DFT results

Ag2 Al1 Sc1 in Fm-3m, No. 225, crystal structure from r2SCAN by HSE06 + Boltzmann transport with a constant mean free path (remark: the same calculation in r2SCAN missed its lab check) -> low-field ordinary Hall constant at 295 K (positive if hole-like) 3.15 ×10⁻¹⁰ m³/C
non-crystalline Ga₂O₃, O atom (bonded to 3 Ga; 2.54 Å from the defect) at an O vacancy holding one H (charge -1; as H on metal; the missing O was bonded to 3 Ga; nearest metals Ga at 1.3 Å, Ga at 1.8 Å, Ga at 2.5 Å, Ga at 3.0 Å and Ga at 3.1 Å) by r2SCAN (remark: not checked against measurements; a learned potential made the glass; metals trap two of the electrons, and in HSE06 such forms are almost never as stable as charge +1; without the cell's charged background, about 0.2 eV higher per unit of positive charge; with the core hole its sign may differ) -> initial-state contribution to the O 1s binding energy shift from the average over O atoms in the defect-free film 0.18 eV, change in the atom's initial-state O 1s binding energy on introducing the defect -0.02 eV
solid Ga(PMe3)Cl3, molecular crystal, sp. gr. P21/m, Z(primitive) = 2, assumed isotypic with the Al analogue by PBE0-D4//rev-vdW-DF2 (remark: the same calculation in rev-vdW-DF2 missed its lab check on differences between like compounds; melting and decomposition are ignored; this method overstates metal-organics' vapor pressures, on average over tenfold) -> log₁₀[p_vap(25 °C)/Pa] -4.8, log₁₀[p_vap(125 °C)/Pa] 0.3, log₁₀[p_vap(175 °C)/Pa] 2.0, log₁₀[p_vap(225 °C)/Pa] 3.4, temperature for a sublimation pressure of 1 Torr 451 K
encounter complex for gas-phase conversion of SiBr₄ and AlCl₃ into SiBr₃Cl and AlBrCl₂ by ligand exchange, singlet state by ωB97X-D3(BJ) -> entropy relative to the separated reactants at 298 K and 1 bar -145.1 J/(mol K), Hirshfeld fragment charge (first reactant) 0.28 e
hydroxylated alpha-Al₂O₃ (0001) carrying 15.3 × 10¹⁴ bridging OH/cm², band of the bend of OH bonded to two Al (the highest in wavenumber of 4 such; one mode per cell) at the reacting site after the step O-H* + O-HfCl3* → (O)2HfCl2* + HCl (earlier: HfCl4 binds at O-H and loses Cl as HCl), 1.4 nm² supercell by PBEsol (remark: not checked against measurements; the product may have lower forms; rough, from few k-points) -> in-plane IR intensity per cell (x + y) 0.7 km/mol
the aqueous conversion of H3P2O7⁻ (singlet, protonated at phosphoryl O ×3) to H3P2O7⁻ (singlet, closed by a hydrogen bond from an acidic OH to another of its oxygens, protonated at phosphoryl O ×3), ligand, in any protonation state: pyrophosphate by PBE0-D3(BJ)/SMD//B3LYP-D4 with no outer waters (remark: not checked against measurements) -> standard ΔG at 25 °C -15.2 kJ mol⁻¹
bare RuAl(110), S atom (bonded to 2 C, and to Ru and Al of the surface) of intact adsorbed thiophene, coverage 1.00 per nm² by RPBE ΔSCF on r2SCAN+rVV10 geometries (remark: not checked against measurements; at best metastable, as a reacted form is lower) -> core-level S 2p3/2 binding-energy shift (relative to S bonded to 2 C in gaseous thiophene, after adding the adsorbate-free surface's work function) -2.06 eV
CH₃C(C)C* dissociation into CH₃CC* and C* on Ru(0001) by RPBE//rev-vdW-DF2 (remark: not checked against measurements) -> energy change of the surface reaction, each species adsorbed on its own -0.21 eV
Ru1 Si1 in Pm-3m, No. 221, Sᵢ, lowest-energy site, S coordinated by 2 Si and 4 Ru, relative to gas-phase S₂ by r2SCAN (remark: not checked against measurements; the small cell strains the interstitial, raising its energy) -> E_sol (no ZPE) 6.10 eV, E_sol (with ZPE) 6.16 eV
a-InGaZnO (In:Ga:Zn = 2:1:1) with one O atom replaced by N by DD-PBE0 (remark: a learned potential made the glass; not checked against measurements, and a related check on crystals missed) -> standard deviation of the (+1/-1) charge transition level over sites 0.24 eV, intersite standard deviation of the height of the (+1/-1) level above the top of the valence band 0.25 eV
clean (110) surface of tungsten, tetrakis(dimethylamido)zirconium adsorbed on a full inhibitor layer of bis(dimethylamino)dimethylsilane (bound by SiMe2(NMe2)2 → SiC4H12N* + C2H6N*; 1.3 per nm²), less one molecule per cell,, 1.48 nm² surface unit cell by transition-state theory on optB88-vdW//r2SCAN+rVV10 (remark: not checked against measurements; its electronic state is in doubt; with estimated vibrations) -> activation energy for molecular desorption from the Arrhenius equation at 250 °C 2.30 eV, log10 k_des (k_des in s⁻¹) for desorption of the intact molecule at 150 °C -3.4, log10 k_des (k_des in s⁻¹) for desorption of the intact molecule at 250 °C 1.9, log10 k_des (k_des in s⁻¹) for desorption of the intact molecule at 350 °C 5.5
decomposition of surface-bound SiI(CH₃)₃ to surface-bound Si(CH₃)₃ and iodine adatom on Cu(111) by rev-vdW-DF2 (remark: not checked against measurements) -> energy change of the surface reaction, each species adsorbed on its own -0.65 eV
beta-Si₃N₄ (0001) (clean surface), C atom (bonded to 3 H and N; 2.0 Å above the adsorbate-free surface's top heavy atom) of intact adsorbed SiMe3(NMe2), coverage 0.67 × 10¹⁴ cm⁻² by PBEsol ΔSCF on r2SCAN+rVV10 geometries (remark: its lab check passed, but had no case like this; the surface is metastable, as it has a lower form; at best metastable, as a reacted form is lower) -> BE(C 1s) relative to E_vac of the surface prior to adsorption (single-line experimental calibration) 291.35 eV
SiO₂/Si₃N₄ interface, Si atom (bonded to 3 O at 1.62 to 1.64 Å and 1 Si at 2.35 Å; 1.3 Å from the defect's centre; 4.7 Å into the amorphous SiO2 from the interface) at an O vacancy (charge 0; 4.0 Å into the amorphous SiO2 from the interface) in a stack by PBEsol ΔSCF on HSE06 geometries (remark: atoms' shifts narrowly missed their lab check; one small model of the interface; the frozen core made Si's shifts 12% too large in test molecules) -> Si 2p core-level shift relative to the same atom in the defect-free structure -0.55 eV, initial-state Si 2p binding energy shift relative to the same atom in the defect-free structure -0.11 eV, final-state component of the Si 2p CLS vs. the same atom in the defect-free cell -0.44 eV
Ge-O bond-breaking step for Ge (cluster model Ge(GeH₃)₃-OH) reacting with H₃PO₄ in water, associative pathway, 3 additional explicit waters, etchant concentration 1 mol/L by ωB97M-V/SMD//B3LYP-D4 (remark: this method missed its lab check; the change with temperature is unreliable; rough, as its top isn't a saddle) -> Gibbs free energy barrier at 80 °C (largest rise from the reactants or any preceding minimum) 60.0 kJ mol⁻¹, log10 of the Eyring rate constant per bond (s⁻¹) at 80 °C and 1 M etchant 4.0, Gibbs free energy barrier at 160 °C (largest rise from the reactants or any preceding minimum) 75.8 kJ mol⁻¹, log10 of the Eyring rate constant per bond (s⁻¹) at 160 °C and 1 M etchant 3.8
NaIrO3 in Cmcm, r2SCAN structure, axes a < c < b by r2SCAN -> Sharvin conductance per unit area through the (001) plane 0.441 ×10¹⁵ S/m², Sharvin conductance per unit area through the (100) plane 0.663 ×10¹⁵ S/m², Sharvin conductance per unit area through the (010) plane 0.0452 ×10¹⁵ S/m², Sharvin conductance per unit area through the (110) plane 0.635 ×10¹⁵ S/m², Sharvin conductance per unit area through the (101) plane 0.677 ×10¹⁵ S/m², Sharvin conductance per unit area through the (011) plane 0.364 ×10¹⁵ S/m²
Si, Fᵢ-S_Si associate, charge +1, C1 symmetry, local vibrational mode: the only one, mainly a stretch of Si-F by r2SCAN -> isotopic shift Δν in the harmonic approximation (³⁰Si relative to ²⁸Si at a site 1.62 Å from the F of the defect) -10.0 1/cm
aqueous reaction H15FSi10 (SMILES F[Si]12[SiH2][SiH]3[SiH2][SiH]([SiH2][SiH]([SiH2]3)[SiH2]1)[SiH2]2) + H2O → H17FOSi10 (SMILES O[Si]1(F)[SiH2][SiH]2[SiH2][SiH]([SiH3])[SiH2][SiH]([SiH2]2)[SiH2]1), undissociated solutes at 1 mol L⁻¹ in pure water, no explicit solvent molecules by r2SCAN-D4/SMD//B3LYP-D4 (remark: checked against only a few measurements) -> Gibbs free energy of reaction at 25 °C -51.3 kJ mol⁻¹
perovskite SrTiO3 with 1 La for Sr and 1 Al for Ti in 4 formula units, lowest arrangement found, (001) film clamped to the lattice of LaNiO3, space group P2, pseudocubic axes a ≤ b, single domain at 0 K and fixed strain by PBEsol (remark: the same calculation in r2SCAN+rVV10 missed its lab check; for one orientation of the dopants; omits the quantum motion that keeps real SrTiO3 non-polar) -> effective dielectric constant perpendicular to the film plane over a ±1 MV/cm field range 79.8, through-thickness polarization induced by a 1 MV/cm field (polarity with the weaker response) 6.87 μC/cm², energy density ∫E dP on charging to 1 MV/cm in the stiffer of the two out-of-plane directions 3.30 J/cm³
1L-MoSSe on 1L-MoSe₂ (AbA/CaC, Se-Mo-S bottom to top), stacking listed bottom to top, anions in uppercase, layers strained to a common in-plane lattice constant by LDA (remark: not checked against measurements) -> valence-band maximum (VBM) vs. vacuum above the slab -5.998 eV, conduction-band minimum (CBM) measured from the upper-surface vacuum level -4.819 eV
an isolated pair of neutral Ti and Zr atoms, lowest electronic state found, spin-unrestricted by scalar-relativistic LDA (remark: unlike r2SCAN's) -> net number of unpaired spins at a separation of 0.3 Å 0.00, net number of unpaired spins at a separation of 0.45 Å 0.00, net number of unpaired spins at a separation of 1.2 Å 2, net number of unpaired spins at a separation of 1.3 Å 2, net number of unpaired spins at a separation of 1.4 Å 2, net number of unpaired spins at a separation of 1.5 Å 2
pristine cobalt (0001) substrate, surface Co atom (bonded to 9 Co, and to Mo of the adsorbate; 0.2 Å below the adsorbate-free surface's top heavy atom) beside the adsorbed product of the step MoF6 → MoF5* + F*, coverage 1.19 × 10¹⁴ cm⁻² by PBEsol ΔSCF on r2SCAN+rVV10 geometries (remark: its lab check passed, but had no case like this; its calibration, in a metal, may not carry over; the product may have lower forms; about the mean of a spin-split line) -> Co 2p3/2 core-level binding energy relative to EF (calibrated against one experimental peak) 778.23 eV
layer of adsorbed CO on N-terminated ε-TaN(10-11), 1.12 nm² surface supercell by r2SCAN+rVV10//rev-vdW-DF2 (remark: not checked against measurements) -> coverage-averaged adsorption energy at 14.3/nm², per adsorbate, negative when stable -1.00 eV
gas-phase reaction Mg(NEtMe)2 + NH3 → Mg(NH2)(NEtMe) + HNEtMe by PBE0-D3(BJ) (remark: not checked against measurements) -> reaction enthalpy at 298 K 0.8 kJ mol⁻¹, ΔrS(298 K, 1 bar) 43 J/(mol K)